Calculated properties

WZr₂TiSi₄ (Pm, monoclinic) by PBE → mean distance between the tungsten site and the 7 closest atoms 2.629 Å